| crystal | system | method | remark | result |
|---|---|---|---|---|
| TiN(001)/a-Al2O3/TiN(001) stack | added O atom (bonded to 6 Ti at 2.16 to 2.21 Å; 4.2 Å into the electrode from the electrode's outer plane) at O on N's site (4.2 Å into the electrode from the electrode's outer plane) in a stack | r2SCAN ΔSCF | atoms' shifts narrowly missed their lab check; one small model of the interface; the stack has a lower, rebuilt form | O 1s BE (vs. EF, calibrated to one measured line) 531.46 eV |
| pristine Si0.5Ge0.5(100) with buckled dimers in a p(2×2) arrangement | O atom (bonded to O, and to Ge of the surface) of intact adsorbed O3, coverage 0.82 per nm² | HSE06 ΔSCF on r2SCAN+rVV10 geometries | one random arrangement of the alloy; at best metastable, as a reacted form is lower; less sure, as electrons probably drifted into a level that the hole pulls down | EB(O 1s) (adsorbate-free surface E_vac = 0, calibrated to one experimental line) 536.71 eV |
| hydroxyl-covered β-Ga2O3(010) slab with 5.8 terminal and 5.8 bridging OH per nm² of surface | O atom (in C5H7O2; bonded to C; accepting 2 H bonds from O) of reacted acetylacetone (enol) (split into C5H7O2 (on Ga) and H (on O)), coverage 0.73 per nm² | PBEsol ΔSCF on r2SCAN+rVV10 geometries | its lab check passed, but had no case like this; other products may be lower | EB(O 1s) (adsorbate-free surface E_vac = 0, calibrated to one experimental line) 536.85 eV; O 1s BE shift from the substrate signal 1.08 eV |
| fluorinated monoclinic HfO2(001), with 7.6 bridging F per nm² | O atom (bonded to O and 2 Hf of the surface) of adsorbed atomic O, coverage 0.95 per nm² | PBEsol ΔSCF on r2SCAN+rVV10 geometries | its lab check passed, but had no case like this; one of several forms of this termination; the surface is metastable, as it has a lower form; less sure, as electrons probably drifted into a level that the hole pulls down | EB(O 1s) (adsorbate-free surface E_vac = 0, calibrated to one experimental line) 538.32 eV; O 1s BE shift from the substrate signal 1.81 eV |
| α-cristobalite SiO2(101) with 4.9 single silanols per nm² | surface O atom (bonded to Si, and to Ga of the adsorbate; 0.3 Å below the adsorbate-free surface's top heavy atom) beside the adsorbed product of the step O-GaEt2* → O-GaHEt* + CH2=CH2 (earlier: GaEt3 binds at O-H and loses Et as C2H6), coverage 0.61 per nm² | HSE06 ΔSCF on r2SCAN+rVV10 geometries | its lab check passed, but had no case like this; the product may have lower forms | EB(O 1s) (adsorbate-free surface E_vac = 0, calibrated to one experimental line) 536.34 eV; O 1s BE shift from the substrate signal -1.61 eV |
| hydroxylated hexagonal La2O3(0001), with 10.0 OH per nm² | surface O atom (bonded to 2 La, and to Zr of the adsorbate; 0.2 Å below the adsorbate-free surface's top heavy atom) beside the adsorbed product of the step O-Zr(NMe2)3* + H2O → O-Zr(NMe2)2(OH)* + HNMe2 (earlier: Zr(NMe2)4 binds at O-H and loses NMe2 as HNMe2), coverage 0.83 per nm² | HSE06 ΔSCF on r2SCAN+rVV10 geometries | its lab check passed, but had no case like this; one of several forms of this termination; the surface is metastable, as it has a lower form; the product may have lower forms; a little less sure, as it converged slowly | EB(O 1s) (adsorbate-free surface E_vac = 0, calibrated to one experimental line) 532.35 eV |
| β-Si3N4(0001) with 6.0 OH and 6.0 NH per nm² | surface O atom (bonded to Si, and to Zr of the adsorbate; accepting an H bond from N; 0.1 Å above the adsorbate-free surface's top heavy atom) beside reacted Zr(NEtMe)4 (turned into C12H33N4Zr (with H from the slab, on O)), coverage 0.67 per nm² | PBEsol ΔSCF on r2SCAN+rVV10 geometries | its lab check passed, but had no case like this; the surface is metastable, as it has a lower form; other products may be lower | EB(O 1s) (adsorbate-free surface E_vac = 0, calibrated to one experimental line) 535.62 eV |
| MIM capacitor with TiN(001) electrodes, amorphous HfO2 and amorphous SiO2 dielectrics and 1.7 added O per nm² | O atom (bonded to 2 Hf at 2.05 to 2.14 Å and 1 Ti at 2.06 Å; 2.8 Å from the defect's centre; 2.1 Å into the amorphous HfO2 from the electrode's outer plane) at an N vacancy (in the electrode's outer plane against the amorphous HfO2) in a stack | LAK ΔSCF on r2SCAN geometries | atoms' shifts narrowly missed their lab check; one small model of the interface; the stack has a lower, rebuilt form; the oxide's binding energies are probably too high | O 1s BE (vs. EF, calibrated to one measured line) 530.70 eV |
| bare MgO(100) | surface O atom (bonded to 4 Mg, and to Si of the adsorbate; 0.7 Å above the adsorbate-free surface's top heavy atom) beside the adsorbed product of the step Si2Cl6 → SiCl3* + SiCl3* (SiCl3 = trichlorosilyl), coverage 0.71 per nm² | PBEsol ΔSCF on r2SCAN+rVV10 geometries | its lab check passed, but had no case like this; the product may have lower forms | EB(O 1s) (adsorbate-free surface E_vac = 0, calibrated to one experimental line) 536.48 eV; O 1s BE shift from the substrate signal 2.44 eV |
| hydroxyl-covered monoclinic ZrO2(001) with a bridging OH density of 7.5 × 10¹⁴ cm⁻² | surface O atom (bonded to H and 2 Zr; accepting an H bond from O, donating an H bond to O; 0.2 Å below the adsorbate-free surface's top heavy atom) beside reacted acetylacetone (enol) (split into C5H7O2 (on Zr) and H (on O)), coverage 0.93 per nm² | PBEsol ΔSCF on r2SCAN+rVV10 geometries | its lab check passed, but had no case like this; other products may be lower | EB(O 1s) (adsorbate-free surface E_vac = 0, calibrated to one experimental line) 536.07 eV; O 1s BE shift from the substrate signal 0.94 eV |
| OH-terminated amorphous InGaZnO4 (6.9 OH nm⁻²) | surface O atom (bonded to Ga and Zn, and to Sn of the adsorbate; 0.8 Å below the adsorbate-free surface's top heavy atom) beside the adsorbed product of the step O-SnBr3* + H2O → O-SnBr2(OH)* + HBr (earlier: SnBr4 binds at O-H and loses Br as HBr), coverage 0.86 per nm² | r2SCAN ΔSCF on r2SCAN+rVV10 geometries | its lab check passed, but had no case like this; one small patch, and a learned potential made the glass; the surface is metastable, as it has a lower form; the product may have lower forms | EB(O 1s) (adsorbate-free surface E_vac = 0, calibrated to one experimental line) 535.33 eV; O 1s BE shift from the substrate signal 0.78 eV; initial-state contribution to the O 1s core-level shift relative to the substrate peak 0.35 eV; O 1s core-level shift from the substrate line (final-state part only) 0.43 eV |
| clean (111) facet of bixbyite-structured In2O3 | O atom (bonded to Mo, and to In of the surface) of intact adsorbed MoO2Cl2, coverage 0.56 per nm² | r2SCAN ΔSCF on r2SCAN+rVV10 geometries | its lab check passed, but had no case like this; at best metastable, as a reacted form is lower; less sure, as electrons probably drifted into a level that the hole pulls down | EB(O 1s) (adsorbate-free surface E_vac = 0, calibrated to one experimental line) 536.44 eV; O 1s BE shift from the substrate signal 1.50 eV; O 1s core-level shift from the substrate line (final-state part only) 0.09 eV |
| hydroxylated wurtzite ZnO(0001), with 5.6 bridging OH per nm² | O atom (in C5H14NOSn; bonded to H and Sn, and to Zn of the surface; donating an H bond to O) of the adsorbed product of the step O-Sn(iPr)(NMe2)2* + H2O → O-Sn(iPr)(NMe2)(OH)* + HNMe2 (earlier: Sn(iPr)(NMe2)3 binds at O-H and loses NMe2 as HNMe2), coverage 0.92 per nm² | PBEsol ΔSCF on r2SCAN+rVV10 geometries | its lab check passed, but had no case like this; the slab has an unscreened polarization field; the slab's own field lowers the top's lines by roughly 0.2 eV against the substrate's; the product may have lower forms | EB(O 1s) (adsorbate-free surface E_vac = 0, calibrated to one experimental line) 534.53 eV; O 1s BE shift from the substrate signal 1.01 eV |
| OH-terminated amorphous Ta2O5 (4.7 OH nm⁻²) | O atom (bonded to C, and to Ta of the surface) of intact adsorbed acetic acid, coverage 0.79 per nm² | PBEsol ΔSCF on r2SCAN+rVV10 geometries | its lab check passed, but had no case like this; one small patch, and a learned potential made the glass; the surface is metastable, as it has a lower form; at best metastable, as a reacted form is lower | EB(O 1s) (adsorbate-free surface E_vac = 0, calibrated to one experimental line) 537.39 eV; O 1s BE shift from the substrate signal 2.05 eV |
| Si(100)-(2×1) slab with one OH at the same end of every dimer in a row and one H at the opposite end | O atom (in a molecule with no bond to the surface; bonded to S; accepting an H bond from O; one of 2 alike) of intact adsorbed MeSO3H, coverage 0.85 per nm² | HSE06 ΔSCF on r2SCAN+rVV10 geometries | its lab check passed, but had no case like this; the surface is metastable, as it has a lower form; at best metastable, as a reacted form is lower | EB(O 1s) (adsorbate-free surface E_vac = 0, calibrated to one experimental line) 537.20 eV |
| Hf0.5Zr0.5O2 (orthorhombic) between two W(001) contacts | O atom (bonded to 1 Hf at 1.98 Å and 1 Zr at 1.99 Å with an angle of 153°; 2.8 Å from the defect's centre; 4.2 Å into the orthorhombic Hf0.5Zr0.5O2 from the electrode's outer plane that the polarization points away from) at N on O's site (1.8 Å into the orthorhombic Hf0.5Zr0.5O2 from the electrode's outer plane that the polarization points away from) in a stack | r2SCAN ΔSCF | atoms' shifts narrowly missed their lab check; one small model of the interface; the oxide's binding energies are probably too high | O 1s BE (vs. EF, calibrated to one measured line) 530.17 eV |